Calculated properties

## Cu2GeSe3 (copper germanium selenide) in No. 5
r²SCAN results
net moment: 0.00 μB per atom

## Au2In3Sb in No. 224
r²SCAN results
net moment: 0.00 μB per atom

## KCoF3 (potassium cobalt fluoride) in No. 221
r2SCAN+U results
net moment: 0.00 μB per atom

## RhPb2 in No. 70
r²SCAN results
net moment: 0.00 μB per atom

## Rb2SiF6 (rubidium hexafluorosilicate) in No. 164
r2SCAN+rVV10 results
net moment: 0.00 μB per atom

## Ti3NH4 in No. 166
r²SCAN results
net moment: 0.00 μB per atom

## CsPd4As2 in No. 166
r²SCAN results
net moment: 0.00 μB per atom

## RbLiSi2O5 in No. 14
r²SCAN results
net moment: 0.00 μB per atom

## Lu2NiOs3 in R-3m
GGA-PBE results
net moment: 0.00 μB per atom

## KNaO in No. 129
HSE results
net moment: 0.00 μB per atom

## Ti3Ni in No. 223
GGA-PBE results
net moment: 0.00 μB per atom

## Ni10Rh3H5 in No. 12
r²SCAN results
net moment: 0.47 μB per atom